We ran TPSS on SnTiSrBaO6 (#47) (remark: doubtful: it includes the strain energy of another functional's geometry) and found that its formation energy referenced to the P4/mmm phases of Ba2TiSnO6 and Sr2TiSnO6 is 2.567 meV per atom.